Formula & Case & Functional & Remark & Result \\
\hline
a-InGaZnO (In:Ga:Zn = 5:1:6) & O atom (of those within 4 Å) whose 1s level changes most at interstitial H (charge -1) & HSE06 ΔSCF on r²SCAN geometries & not checked against measurements; a learned potential made the glass; some sites include a lasting rearrangement of the glass; most sites probably have a lower form & scatter (1σ) of the core-level O 1s binding-energy shift (over 28 sites) 0.50 eV \\
amorphous InGaZnO4 & O atom (of those within 4 Å) whose 1s level changes most at interstitial H (charge -1) & LAK ΔSCF on r²SCAN geometries & not checked against measurements; a learned potential made the glass; some sites aren't minima in HSE06; some sites include a lasting rearrangement of the glass; most sites probably have a lower form & scatter (1σ) of the core-level O 1s binding-energy shift (over 66 sites) 0.45 eV \\